DFT results

When a Si atom (in Cl4Si2; bonded to 2 Cl and Si, and to O of the surface; one of 2 alike) of reacted Si2Cl6 (split into Cl4Si2 (on O) and 2 × Cl (on Mo)) on O-covered Mo(110) (0.50 ML, threefold sites, 2×1) (θ = 0.89 nm⁻²) is calculated with r2SCAN ΔSCF on r2SCAN+rVV10 geometries (remark: not checked against measurements; other products may be lower), the chemical shift of the silicon 2p3/2 binding energy relative to Si with 3 Cl and one Si as neighbours in Si$_{2}$Cl$_{6}$ vapour after adding the work function of the surface without adsorbate is -1.51 eV, the silicon 2p3/2 binding energy shift excluding final-state relaxation (measured from Si with 3 Cl and one Si as bonded neighbours in Si$_{2}$Cl$_{6}$ vapour, aligned to the vacuum level by adding the adsorbate-free work function) is 0.27 eV and the screening contribution to the Si 2p3/2 binding energy shift with respect to Si bound to 3 Cl and Si in gaseous Si$_{2}$Cl$_{6}$ (adsorbate-free surface work function added) is -1.78 eV.

When wurtzite Al$_{0.75}$Sc$_{0.25}$N with 16.7% La on the cation sublattice (single-domain (0001) epitaxial film, -3% biaxial strain, alloy modeled by one Al$_{28}$Sc$_{12}$La$_{8}$N$_{48}$ SQS) is calculated with LDA (remark: not checked against measurements), the elastic stiffness coefficient c11 (Voigt notation) is 212 GPa, the elastic stiffness coefficient c12 (Voigt notation) is 139 GPa, the elastic stiffness coefficient c13 (Voigt notation) is 118 GPa, the elastic stiffness coefficient c33 (Voigt notation) is 261 GPa and the elastic stiffness coefficient c44 (Voigt notation) is 43 GPa.

We ran ωB97M-V//ωB97X-D3(BJ) on gaseous BH(NMe3) (name: hydrido(trimethylamine)boron) (remark: a ground state's spin is unsure) and found that its E(cation//cation) − E(cation//neutral) is -0.49 eV.

We ran PBEsol on the band of the symmetric Ge-H stretch of GeH3 bonded to Si (one mode per cell) at the reacting site after the step GeH4(g) → GeH3* + H* (at two bonded surface atoms (bare Si and bare Si)) on otherwise H-covered Si(110) (1.3 nm² cell) (remark: the product may have lower forms) and found that its mean bond length ⟨r⟩ of the stretching bonds is 1.539 Å.

When gaseous AlPhCl2 (name: dichloro(phenyl)aluminium) is calculated with ωB97M-V//ωB97X-D3(BJ) (remark: not checked against measurements), the vertical ionization energy is 9.46 eV, the IE_ad is 9.13 eV, the adiabatic electron affinity is 0.84 eV and the vertical electron detachment energy of the anion is 1.94 eV.

When a single gas-phase pair of neutral Zr and Lu atoms (lowest state identified, spin-unrestricted SCF) is calculated with scalar-relativistic ωB97M-V (remark: unlike r2SCAN's), the excess of α over β electrons at an interatomic distance of 1.6 Å is 1, the excess of α over β electrons at an interatomic distance of 2.2 Å is 1 and the excess of α over β electrons at an interatomic distance of 2.4 Å is 1.

We ran r2SCAN+rVV10 on initially bare β-Si3N4(10-10), after adsorbing 0.8 HF per nm² (1.32 nm² cell) (remark: a rebuilt layer, which a real surface needn't reach; from a provisional projection) and found that its mean ICOHP per F-Si bond, added F with 1 Si neighbors is -8.88 eV and its ⟨ICOBI⟩(F–Si), added F, CN_Si = 1 is 0.67.

When a Ga atom (bonded to 4 O; 2.56 Å from the defect) at an O vacancy holding two H (charge 0; as two H on metals; the missing O was bonded to 2 In, 1 Ga and 1 Zn; nearest metals In at 2.1 Å, Zn at 2.2 Å, Ga at 2.3 Å, In at 2.6 Å and Zn at 3.0 Å) in am-InGaZnO$_{4}$ is calculated with r²SCAN (remark: such values missed their lab check; a learned potential made the glass), the C_Q(⁷¹Ga) is 18.7 MHz and the quadrupole asymmetry parameter η is 0.34.

We ran RPBE ΔSCF on r2SCAN+rVV10 geometries on a C atom (bonded to H, 2 C and Ir; one of 7 alike) of intact adsorbed (1,3-cyclohexadiene)(methylcyclopentadienyl)iridium on Ir(111), with a quarter layer of O in fcc hollows (2×2) (coverage 0.98 per nm²) (remark: its lab check passed, but had no case like this) and found that its C 1s XPS peak position on a Fermi-referenced binding-energy scale calibrated with one measured line is 284.73 eV.

When the polar dissociation of an isolated TiO(OH) molecule to TiO⁺ and OH⁻ by electron impact is calculated with ωB97M-V//ωB97X-D3(BJ) (remark: not checked against measurements), the thermodynamic energy threshold E$_{thr}$ at 0 K is 9.75 eV.

We ran harmonic transition-state theory on r2SCAN+rVV10//rev-vdW-DF2 on Ti(HCl)(NH)Cl$_{2}$(ads) → Ti(NH)Cl$_{2}$(ads) + HCl(ads) on mixed-terminated (N/Ti) TiN(100) (remark: the same calculation in rev-vdW-DF2 missed its lab check on barriers; freeing the products takes more than this barrier; a reactant or product has no intact minimum) and found that its decadic logarithm of the forward rate coefficient in s⁻¹ at 200 °C is 11.3, its decadic logarithm of the forward rate coefficient in s⁻¹ at 300 °C is 11.6 and its decadic logarithm of the forward rate coefficient in s⁻¹ at 400 °C is 11.8.

When Si$_{0.5}$Ge$_{0.5}$(100)-(2×1), with one H on each dimer atom, after adsorbing 3.3 HF per nm² (1.23 nm^2 surface supercell) is calculated with r2SCAN+rVV10 (remark: a rebuilt layer, which a real surface needn't reach; from a provisional projection; one random arrangement of the alloy), the mean ICOHP per F-Si bond, added F with 1 Si neighbors is -8.51 eV and the ⟨ICOBI⟩(F–Si), added F, CN_Si = 1 is 0.67.

When interstitial O in amorphous In-Zn oxide (In:Zn = 5:1) (at a site where it rests at charge 0 as a peroxide ion, with O bonded to In at 2.11 Å, In at 2.27 Å, and O bonded to Zn at 2.15 Å, In at 2.23 Å, In at 2.23 Å, Fermi level at the conduction band minimum, against ½O2) is calculated with HSE06 (remark: a learned potential made the glass; not checked against measurements, and a related check on crystals missed; one site in one model), the defect formation energy, q = 0 is 0.45 eV and the defect formation energy, q = -2 is -0.13 eV.

When SiFI3(a) → SiI3(a) + F(a) on the Si-terminated (110) face of Mo3Si is calculated with RPBE//rev-vdW-DF2, the activation energy (E$_{a}$) relative to the adsorbed reactant state is 1.48 eV and the TS energy vs. gas-phase reactant is 0.69 eV.

When rock-salt AlN doped with 41.7 at.% In (cation basis) (no applied stress, one SQS realization with cell contents Al$_{28}$In$_{20}$N$_{48}$) is calculated with HSE06 on r2SCAN+rVV10 geometries (remark: not checked against measurements), the VBM position with the wurtzite VBM as zero, anion-aligned is 0.59 eV and the conduction band edge position relative to the wurtzite conduction band edge, aligned at the anions is 1.00 eV.

When a Si$_{Al}$ center in w-AlN (N↑ − N↓ equivalent to 1 μB at q = 0 and 0 μB at q = -1) is calculated with DD-r2SCAN (remark: one charge is never the lowest (negative U)), the (0/-1) CTL above the VBM is 6.00 eV and the (0/-1) CTL below the CBM is 0.65 eV.